With harmonic transition-state theory on RPBE//rev-vdW-DF2, we obtain for the reaction Cu(dmap)2* → Cu(CH3N(CH3)CH2C(CH3)O)(dmap)* + H* on Al-terminated θ-CuAl2(001) precovered with 1.6 dmap per nm² (1.83 nm² cell, dmap: 1-dimethylamino-2-propoxide) (remark: the layer rearranges into a higher form than its reference, and a lower one may exist; may be too fast, as any rise to the separated fragments isn't counted) a log10 of the forward rate constant in s⁻¹ (200 °C) of 1.5, a log10 of the forward rate constant in s⁻¹ (300 °C) of 3.6, a log10 of the forward rate constant in s⁻¹ (400 °C) of 5.1 and a log10 of the reaction probability per collision from the gas (300 °C, if the layer doesn't block it) of -8.4.
Calculations on P42/nmc-phase Hf0.5Zr0.5O2 whose cation sites are 6.25% Sc and whose O sites are 1.56% vacant, the vacancies compensating the dopant (clamped to the polar phase's (111) plane at +3% biaxial strain, in its own lowest orientation, one quasi-random Hf15Zr15Sc2O63 cell) with DFT (LDA) (remark: the same calculation in r2SCAN+rVV10 missed its lab check; the tetragonal cell is distorted, and is tetragonal only on average) yield an energy relative to the polar Pca21 film of -6.9 meV per formula unit.